First-principles data

crystal; system; functional; remark; distance from Co to its nearest neighbor [Å]
amorphous Al2SiO5 with one added Co atom; total cell charge +1, mean over cells of the lowest-energy site; r²SCAN; "this method missed its lab check; a learned potential made the glass"; 2.01